Calculated properties

OH-terminated amorphous SiO2 (4.1 OH nm⁻²), band of the antisymmetric deformation of CH3 bonded to N (2 modes per cell) at the reacting site after the step O-H* + (O)2Hf(NEtMe)2* → (O)3Hf(NEtMe)* + HNEtMe (earlier: Hf(NEtMe)4 binds at O-H and loses NEtMe as HNEtMe, then the grafted group loses NEtMe as HNEtMe to another O-H), 1.5 nm² cell; rev-vdW-DF2 (remark: such values missed their lab check in r2SCAN+rVV10; one small patch, and a learned potential made the glass; the product may have lower forms); mean harmonic wavenumber weighted by IR intensity: 1445 cm^-1